Simulation summary

formula & case & method & remark & result \\
\hline
adlayer of NiCp on Ni/Si-terminated NiSi(111) & slab cell with a surface area of 1.54 nm² & RPBE//rev-vdW-DF2 & not checked against measurements & E$_f$ per adsorbate at 0.6 nm⁻² (average, referenced to Ni(s), CH$_4$(g) and H$_2$(g)) 5.35 eV; E$_f$ per adsorbate at 1.3 nm⁻² (average, referenced to Ni(s), CH$_4$(g) and H$_2$(g)) 5.40 eV; E$_f$ per adsorbate at 1.9 nm⁻² (average, referenced to Ni(s), CH$_4$(g) and H$_2$(g)) 5.48 eV; E$_f$ per adsorbate at 2.6 nm⁻² (average, referenced to Ni(s), CH$_4$(g) and H$_2$(g)) 5.53 eV; E$_f$ per adsorbate at 3.2 nm⁻² (average, referenced to Ni(s), CH$_4$(g) and H$_2$(g)) 5.96 eV; E$_f$ per adsorbate at 3.9 nm⁻² (average, referenced to Ni(s), CH$_4$(g) and H$_2$(g)) 6.30 eV \\
an adlayer of atomic Al on Mo(110) & 1.12 nm² cell & rev-vdW-DF2 & not checked against measurements & ΔE$_f$ per adsorbate at 0.9 nm^-2 vs. Al(s), mean -0.53 eV; ΔE$_f$ per adsorbate at 10.7 nm^-2 vs. Al(s), mean -0.89 eV; ΔE$_f$ per adsorbate at 12.5 nm^-2 vs. Al(s), mean -0.86 eV; ΔE$_f$ per adsorbate at 14.3 nm^-2 vs. Al(s), mean -0.83 eV \\
NH$_2$ adlayer on the N-terminated ε-TaN(10$\bar{1}$1) surface & slab cell with a surface area of 1.12 nm² & r2SCAN+rVV10//rev-vdW-DF2 & not checked against measurements; the surface itself rearranges & average formation energy per adsorbate with respect to NH$_3$ and H$_2$ gases, 11.6 adsorbates/nm² -0.89 eV \\
layer of surface-bound N(CH$_3$)$_2$ on (021)-oriented ZrSi$_2$ with silicon termination (unit cell with c < a < b) & slab cell with a surface area of 0.92 nm² & optB88-vdW//rev-vdW-DF2 & not checked against measurements; the surface itself rearranges; a forced packing, past saturation; may be far too high, as forms that rebuild the surface were set aside & ΔE$_f$ per adsorbate at θ = 7.6 nm⁻² (ref. CH$_4$(g), NH$_3$(g), H$_2$(g)) 2.32 eV \\
surface-bound CH on the (0001) facet of cobalt & slab cell with a surface area of 0.85 nm² & optB88-vdW//rev-vdW-DF2 & not checked against measurements & average formation energy per adsorbate with respect to CH$_4$ and H$_2$ gases, 1.2 adsorbates/nm² 1.05 eV; average formation energy per adsorbate with respect to CH$_4$ and H$_2$ gases, 4.7 adsorbates/nm² 1.02 eV; average formation energy per adsorbate with respect to CH$_4$ and H$_2$ gases, 7.1 adsorbates/nm² 1.01 eV; average formation energy per adsorbate with respect to CH$_4$ and H$_2$ gases, 10.6 adsorbates/nm² 1.10 eV; average formation energy per adsorbate with respect to CH$_4$ and H$_2$ gases, 14.1 adsorbates/nm² 1.22 eV; average formation energy per adsorbate with respect to CH$_4$ and H$_2$ gases, 16.5 adsorbates/nm² 1.36 eV \\
an adlayer of CH3O on Si-terminated HfSi(210) (axes b < c < a) & 1.07 nm² cell & RPBE//rev-vdW-DF2 & not checked against measurements; the surface itself rearranges; may be far too high, as forms that rebuild the surface were set aside & ΔE$_f$ per adsorbate at θ = 15.0 nm⁻² (ref. CH$_4$(g), H$_2$O(g), H$_2$(g)) 2.28 eV \\
an adlayer of atomic Si on Si-terminated TaSi2(10-12) & 1.53 nm² cell & rev-vdW-DF2 & not checked against measurements; the surface itself rearranges & average formation energy per adsorbate with respect to SiH$_4$ and H$_2$ gases, 11.8 adsorbates/nm² -0.20 eV \\
adsorbed layer of Br atoms on Si-terminated Mo$_3$Si(110) & slab cell with a surface area of 1.35 nm² & optB88-vdW//rev-vdW-DF2 & not checked against measurements; at best metastable in rev-vdW-DF2 & average formation energy per adsorbate at a coverage of 11.8 nm⁻², relative to gas-phase Br$_2$ -0.86 eV \\
an adlayer of atomic Nb on Si-terminated NbSi2(10-12) & 1.53 nm² cell & r2SCAN+rVV10//rev-vdW-DF2 & not checked against measurements; the surface itself rearranges; lies above a mixture of thinner and denser layers in rev-vdW-DF2; may be far too high, as forms that rebuild the surface were set aside & ΔE$_f$ per adsorbate at 3.9 nm^-2 vs. Nb(s), mean 0.16 eV; ΔE$_f$ per adsorbate at 9.1 nm^-2 vs. Nb(s), mean 0.26 eV; ΔE$_f$ per adsorbate at 10.4 nm^-2 vs. Nb(s), mean 0.29 eV; ΔE$_f$ per adsorbate at 14.3 nm^-2 vs. Nb(s), mean 0.27 eV \\
CoSi$_2$(110) (Co/Si termination) with an N,N'-dimethylacetamidinate adlayer & 1.21 nm² cell, Me-amd: N,N'-dimethylacetamidinate & r2SCAN+rVV10//rev-vdW-DF2 & not checked against measurements & ΔE$_f$ per adsorbate at θ = 0.8 nm⁻² (ref. CH$_4$(g), NH$_3$(g), H$_2$(g)) 3.09 eV; ΔE$_f$ per adsorbate at θ = 1.6 nm⁻² (ref. CH$_4$(g), NH$_3$(g), H$_2$(g)) 3.14 eV; ΔE$_f$ per adsorbate at θ = 2.5 nm⁻² (ref. CH$_4$(g), NH$_3$(g), H$_2$(g)) 3.25 eV; ΔE$_f$ per adsorbate at θ = 3.3 nm⁻² (ref. CH$_4$(g), NH$_3$(g), H$_2$(g)) 3.44 eV \\
adlayer of hfac on Cu(111) & 1.41 nm² cell, hfac: hexafluoroacetylacetonate & RPBE//rev-vdW-DF2 & not checked against measurements & adsorbate formation energy, averaged over the adlayer at 0.7/nm², with respect to H$_2$O(g), CH$_4$(g), HF(g) and H$_2$(g) 12.20 eV; adsorbate formation energy, averaged over the adlayer at 2.1/nm², with respect to H$_2$O(g), CH$_4$(g), HF(g) and H$_2$(g) 12.20 eV; adsorbate formation energy, averaged over the adlayer at 2.8/nm², with respect to H$_2$O(g), CH$_4$(g), HF(g) and H$_2$(g) 12.42 eV; adsorbate formation energy, averaged over the adlayer at 3.5/nm², with respect to H$_2$O(g), CH$_4$(g), HF(g) and H$_2$(g) 13.04 eV \\
overlayer of SiH$_3$ on the TiSi$_2$(131) slab terminated by both Si and Ti atoms (Strukturbericht C54, bulk axes a < b < c) & slab cell with a surface area of 1.11 nm² & rev-vdW-DF2 & not checked against measurements & average formation energy per adsorbate with respect to SiH$_4$ and H$_2$ gases, 6.3 adsorbates/nm² -0.81 eV; average formation energy per adsorbate with respect to SiH$_4$ and H$_2$ gases, 8.1 adsorbates/nm² -0.47 eV \\
adlayer of NH on Al-terminated γ-TiAl(110) & slab cell with a surface area of 1.37 nm² & optB88-vdW//rev-vdW-DF2 & not checked against measurements; the surface itself rearranges & average formation energy per adsorbate with respect to NH$_3$ and H$_2$ gases, 13.1 adsorbates/nm² -0.99 eV; average formation energy per adsorbate with respect to NH$_3$ and H$_2$ gases, 17.5 adsorbates/nm² -0.86 eV \\
an adlayer of Al(CH3) on Al/Sc-terminated Al3Sc(111) & 1.16 nm² cell & rev-vdW-DF2 & not checked against measurements & E$_f$ per adsorbate at 0.9 nm⁻² (average, referenced to Al(s), CH$_4$(g) and H$_2$(g)) 0.07 eV; E$_f$ per adsorbate at 3.4 nm⁻² (average, referenced to Al(s), CH$_4$(g) and H$_2$(g)) 0.06 eV; E$_f$ per adsorbate at 5.2 nm⁻² (average, referenced to Al(s), CH$_4$(g) and H$_2$(g)) 0.09 eV; E$_f$ per adsorbate at 6.9 nm⁻² (average, referenced to Al(s), CH$_4$(g) and H$_2$(g)) 0.09 eV; E$_f$ per adsorbate at 8.6 nm⁻² (average, referenced to Al(s), CH$_4$(g) and H$_2$(g)) 0.22 eV; E$_f$ per adsorbate at 10.3 nm⁻² (average, referenced to Al(s), CH$_4$(g) and H$_2$(g)) 0.36 eV \\
surface-bound Al(CH$_3$) on the (110) facet of tungsten & slab cell with a surface area of 1.14 nm² & RPBE//rev-vdW-DF2 & not checked against measurements; a forced packing, past saturation & E$_f$ per adsorbate at 11.4 nm⁻² (average, referenced to Al(s), CH$_4$(g) and H$_2$(g)) 0.20 eV; E$_f$ per adsorbate at 12.3 nm⁻² (average, referenced to Al(s), CH$_4$(g) and H$_2$(g)) 0.52 eV \\
Si-terminated TiSi(210) (lattice parameters b < c < a) covered with atomic bromine & slab cell with a surface area of 0.97 nm² & r2SCAN+rVV10//rev-vdW-DF2 & not checked against measurements; at best metastable in rev-vdW-DF2; may be far too high, as forms that rebuild the surface were set aside & average formation energy per adsorbate at a coverage of 12.3 nm⁻², relative to gas-phase Br$_2$ -0.99 eV \\
an adlayer of atomic C on Si-terminated PtSi(011) (axes b < a < c) & 1.58 nm² cell & RPBE//rev-vdW-DF2 & not checked against measurements; the surface itself rearranges & average formation energy per adsorbate with respect to CH$_4$ and H$_2$ gases, 10.1 adsorbates/nm² 3.57 eV \\
overlayer of OH on Al-terminated Al$_3$Ti(110) & slab cell with a surface area of 1.4 nm² & rev-vdW-DF2 & not checked against measurements; the surface itself rearranges & average formation energy per adsorbate with respect to H$_2$O and H$_2$ gases, 10.7 adsorbates/nm² -1.44 eV; average formation energy per adsorbate with respect to H$_2$O and H$_2$ gases, 12.9 adsorbates/nm² -1.45 eV; average formation energy per adsorbate with respect to H$_2$O and H$_2$ gases, 15.0 adsorbates/nm² -1.38 eV \\
adsorbed layer of C atoms on Al-terminated NiAl(100) & slab cell with a surface area of 1.0 nm² & r2SCAN+rVV10//rev-vdW-DF2 & not checked against measurements; the surface itself rearranges; at best metastable in rev-vdW-DF2 & average formation energy per adsorbate with respect to CH$_4$ and H$_2$ gases, 10.0 adsorbates/nm² 2.06 eV \\
atomic carbon overlayer on the ruthenium (0001) surface & slab cell with a surface area of 1.02 nm² & RPBE//rev-vdW-DF2 & - & average formation energy per adsorbate with respect to CH$_4$ and H$_2$ gases, 1.0 adsorbates/nm² 1.46 eV; average formation energy per adsorbate with respect to CH$_4$ and H$_2$ gases, 3.9 adsorbates/nm² 1.60 eV; average formation energy per adsorbate with respect to CH$_4$ and H$_2$ gases, 5.9 adsorbates/nm² 1.82 eV; average formation energy per adsorbate with respect to CH$_4$ and H$_2$ gases, 7.9 adsorbates/nm² 2.03 eV; average formation energy per adsorbate with respect to CH$_4$ and H$_2$ gases, 9.8 adsorbates/nm² 2.27 eV; average formation energy per adsorbate with respect to CH$_4$ and H$_2$ gases, 11.8 adsorbates/nm² 2.52 eV \\
overlayer of P atoms on the mixed Mo/Si termination of tetragonal MoSi$_2$(110) & slab cell with a surface area of 1.25 nm² & optB88-vdW//rev-vdW-DF2 & not checked against measurements; at best metastable in rev-vdW-DF2 & average formation energy per adsorbate with respect to PH$_3$ and H$_2$ gases, 16.8 adsorbates/nm² -0.29 eV \\
surface-bound SiF on the (211) facet of rhodium & slab cell with a surface area of 1.07 nm² & r2SCAN+rVV10//rev-vdW-DF2 & the slab's lower magnetic state isn't used & ΔE$_f$ per adsorbate at θ = 0.9 nm⁻² (ref. HF(g), SiH$_4$(g), H$_2$(g)) -4.23 eV; ΔE$_f$ per adsorbate at θ = 3.7 nm⁻² (ref. HF(g), SiH$_4$(g), H$_2$(g)) -4.08 eV; ΔE$_f$ per adsorbate at θ = 5.6 nm⁻² (ref. HF(g), SiH$_4$(g), H$_2$(g)) -3.82 eV; ΔE$_f$ per adsorbate at θ = 7.5 nm⁻² (ref. HF(g), SiH$_4$(g), H$_2$(g)) -3.65 eV; ΔE$_f$ per adsorbate at θ = 9.4 nm⁻² (ref. HF(g), SiH$_4$(g), H$_2$(g)) -3.54 eV; ΔE$_f$ per adsorbate at θ = 11.2 nm⁻² (ref. HF(g), SiH$_4$(g), H$_2$(g)) -3.36 eV \\
CH$_2$CHCH$_2$ adsorbed on Ni-terminated δ-Ni$_2$Si(100) (axes b < a < c) & slab cell with a surface area of 1.05 nm² & r2SCAN+rVV10//rev-vdW-DF2 & not checked against measurements; the surface itself rearranges; a forced packing, past saturation & average formation energy per adsorbate with respect to CH$_4$ and H$_2$ gases, 8.6 adsorbates/nm² 3.98 eV \\
IrSi(011) (Si termination, axes b < a < c) with a NH$_2$ adlayer & slab cell with a surface area of 1.57 nm² & rev-vdW-DF2 & not checked against measurements & average formation energy per adsorbate with respect to NH$_3$ and H$_2$ gases, 0.6 adsorbates/nm² -0.93 eV; average formation energy per adsorbate with respect to NH$_3$ and H$_2$ gases, 2.5 adsorbates/nm² -0.88 eV; average formation energy per adsorbate with respect to NH$_3$ and H$_2$ gases, 5.1 adsorbates/nm² -0.87 eV \\